According to HSE06 on r²SCAN geometries, an O atom (bonded to 1 In, 1 Ga and 2 Zn; 2.88 Å from the defect) at an O vacancy holding two H (charge 0; as two H on metals; the missing O was bonded to 3 Ga; nearest metals Ga at 1.6 Å, Ga at 2.1 Å, Ga at 2.8 Å, Ga at 2.9 Å and Zn at 3.3 Å) in a-InGaZnO4 obtained at a quenching rate of 3 K ps⁻¹ (remark: such values missed their lab check; a learned potential made the glass; includes a lasting rearrangement of the glass) has an oxygen-17 quadrupolar coupling C_Q of -2.66 MHz.